Within HSE06 on r2SCAN geometries, a Zn atom (bonded to 4 O at 1.94 to 2.10 Å) in non-crystalline InGaZnO4 formed by cooling at 270 kelvin per picosecond (melt-quench model no. 3, without defects) (remark: such values missed their lab check; a learned potential made the glass) is found to have a quadrupole coupling C_Q of ⁶⁷Zn of 25.6 MHz.